Computed values

| formula | space group | method | result |
|---|---|---|---|
| SrCd2Al2 | I4/mmm | r2SCAN+rVV10 | density 5.16 g/cm³; energy above competing phases 40 meV/atom; cohesive energy 2.65 eV/atom; states at Fermi level 0.37 per eV per atom |
| rock salt LaSe | - | r²SCAN | phonon-limited resistivity at 300 K along the best direction in r2SCAN 22.08 μΩ cm; ratio of the highest to the lowest resistivity by direction in r2SCAN 1; phonon-limited resistivity at 77 K by Ziman's formula in r2SCAN 4.45 μΩ cm; rise of the phonon-limited resistivity with temperature at 300 K in r2SCAN 0.35 % per K; Drude lifetime of the electrons at 300 K in r2SCAN 7.4 fs; plasma energy in r2SCAN 5.47 eV |